Simulation summary

With MS2, we obtain for the (1 1 0) surface plane of TiRhAs in F-43m, no. 216 (10.3 Å thick film) (remark: doubtful: it includes the strain energy of another functional's geometry) a surface energy σ of 1.93 J/m2. Calculations on the (11-20) surface plane of KTlO2 in R-3m, no. 166 (5.2 Å thick film) with mBEEF (remark: doubtful: it includes the strain energy of another functional's geometry) yield a surface energy σ of 0.48 J/m2. With DFT (PBEsol), we obtain for the (10-10) surface plane of CoMoP2 in P6_3/mmc, no. 194 (14.2 Å thick film) a surface energy σ of 2.24 J/m2. Calculations on the (0001) surface of Sc2Pd2Sn in R-3m (14.7 Å film) with DFT (PBEsol) yield a surface energy σ of 1.45 J/m2. With DFT (r2SCAN), we obtain for the (11-20) surface plane of BaCeN2 in P6_3/mmc, no. 194 (5.5 Å thick film) a surface energy σ of 0.94 J/m2. With MS0, we obtain for the (11-20) surface plane of HgGaSbTe in R3m, no. 160 (6.6 Å thick film) (remark: doubtful: it includes the strain energy of another functional's geometry) a surface energy σ of 0.34 J/m2. Calculations on the (1 1 0) surface plane of La2AsTe in P4/mmm, no. 123 (15.6 Å thick film) with AM05 (remark: doubtful: it includes the strain energy of another functional's geometry) yield a surface energy σ of 0.49 J/m2. With DFT (r2SCAN), we obtain for the (0 0 1) surface plane of Li2O in P4_2/mnm, no. 136 (4.6 Å thick film) a surface energy σ of 1.34 J/m2. With DFT (PBEsol), we obtain for the (001) surface of HfZrN2 in Pmmn (16.3 Å film) a surface energy σ of 2.33 J/m2. Calculations on the (11-20) surface of Na2Li2CaBi2 in R-3m (12.3 Å film) with hybrid DFT (HSE06) yield a surface energy σ of 0.45 J/m2. Calculations on the (010) surface of CsLiPbSe2 in C2/m (9.0 Å film) with DFT (PBEsol) yield a surface energy σ of 0.22 J/m2. With EAM (force field), we obtain for the (0 0 1) surface plane of TiAl8 in I4/mmm, no. 139 (5.8 Å thick film) a surface energy σ of 0.76 J/m2. With DFT (PBEsol), we obtain for the (11-20) surface plane of YbAl2Si2 in P-3m1, no. 164 (8.3 Å thick film) a surface energy σ of 1.20 J/m2. Calculations on the (100) surface of SrAg2Te2 in I4/mmm (4.2 Å film) with hybrid DFT (HSE06) (remark: doubtful: it includes the strain energy of another functional's geometry) yield a surface energy σ of 0.34 J/m2. Calculations on the (1 0 1) surface plane of Nb2Co in I4/mcm, no. 140 (7.7 Å thick film) with DFT (r2SCAN) yield a surface energy σ of 2.72 J/m2. With DFT (r2SCAN), we obtain for the (11-20) surface plane of BaHfAu2Ga2 in P-6m2, no. 187 (4.4 Å thick film) a surface energy σ of 1.16 J/m2. Calculations on the (101) surface of Ta2Ru3Al in P4/mmm (5.9 Å film) with PET-MAD-S 1.6 (machine-learned potential) yield a surface energy σ of 3.10 J/m2. With HSE12s, we obtain for the (10-10) surface of Sc3PtZn3Si2 in P-62m (11.3 Å film) (remark: doubtful: it includes the strain energy of another functional's geometry) a surface energy σ of 1.64 J/m2. Calculations on the (1 1 1) surface plane of Pd6Ag2B in Fm-3m, no. 225 (18.5 Å thick film) with hybrid DFT (HSE06) (remark: doubtful: it includes the strain energy of another functional's geometry) yield a surface energy σ of 1.09 J/m2. Calculations on the (1 1 0) surface plane of Cu2HgGeS2Te2 in Fmm2, no. 42 (11.6 Å thick film) with hybrid DFT (HSE06) (remark: doubtful: it includes the strain energy of another functional's geometry) yield a surface energy σ of 0.27 J/m2. Calculations on the (0 1 0) surface plane of Mo3GeSi5 in Imm2, no. 44 (14.4 Å thick film) with hybrid DFT (HSE06) (remark: doubtful: it includes the strain energy of another functional's geometry) yield a surface energy σ of 3.14 J/m2. Calculations on the (0 0 1) surface plane of Ca2LaSbO6 in P2_1/c, no. 14 (4.1 Å thick film) with HISS+SOC (remark: doubtful: it includes the strain energy of another functional's geometry) yield a surface energy σ of 1.57 J/m2. Calculations on the (010) surface of Pd13Si2 in P-1 (12.0 Å film) with MACE-MPA-0 (machine-learned potential) yield a surface energy σ of 1.42 J/m2. Calculations on the (0 0 1) surface plane of LaScO3 in P2_1/m, no. 11 (6.4 Å thick film) with DFT (PBEsol) yield a surface energy σ of 0.63 J/m2. Calculations on the (0 0 1) surface plane of Ca3TaN3 in Cmcm, no. 63 (7.6 Å thick film) with N12 (remark: doubtful: it includes the strain energy of another functional's geometry) yield a surface energy σ of 0.78 J/m2. Calculations on the (0 0 1) surface plane of YWN2 in Pnma, no. 62 (10.4 Å thick film) with r2SCAN+D3(BJ)-ATM (remark: doubtful: it includes the strain energy of another functional's geometry) yield a surface energy σ of 2.67 J/m2. With MACE-MPA-0 (machine-learned potential), we obtain for the (001) surface of CrPd3Au in C2/c (6.8 Å film) (remark: not the ground state) a surface energy σ of 1.23 J/m2. With DFT (PBEsol), we obtain for the (1 0 1) surface plane of Nb2Si in I4/mcm, no. 140 (7.8 Å thick film) a surface energy σ of 2.64 J/m2. With hybrid DFT (HSE06), we obtain for the (1 0 0) surface plane of Rb2MgHF3 in Immm, no. 71 (8.1 Å thick film) a surface energy σ of 0.32 J/m2. Calculations on the (0 0 1) surface plane of SrAu3Sn2 in C2/m, no. 12 (13.2 Å thick film) with hybrid DFT (HSE06) (remark: doubtful: it includes the strain energy of another functional's geometry) yield a surface energy σ of 0.59 J/m2. With DFT (PBEsol), we obtain for the (0 1 0) surface plane of CaMg2S3 in Immm, no. 71 (10.8 Å thick film) a surface energy σ of 0.43 J/m2. Calculations on the (1 0 1) surface plane of MgLa4Cu in P4/mmm, no. 123 (10.6 Å thick film) with hybrid DFT (HSE06) (remark: doubtful: it includes the strain energy of another functional's geometry) yield a surface energy σ of 0.85 J/m2.